{"formula": "K₈Cu₃O₈", "sg": "C2/m", "xc": "r2SCAN meta-GGA", "maximum on-site magnetic moment [Bohr magnetons]": 0.52, "magnetization [T]": 0.00, "energy by which FM order is favored over the best competing order [meV per magnetic atom]": -4}
{"formula": "ScVAs", "sg": "I4/mmm", "case": "double counting: fixed, kelvin: 600", "xc": "PBEsol+DMFT at 600 K with a fixed double counting, paramagnetic", "paramagnetic DMFT band gap [eV]": 0.0, "mass enhancement m*/m from DFT+DMFT": 1.2, "γ_DMFT per f.u. [mJ/(mol K²)]": 6.4, "largest long-time local moment (z component, paramagnetic DMFT) [Bohr magnetons]": 0.3, "max. local √⟨m_z²⟩ (DMFT) [Bohr magnetons]": 1.88}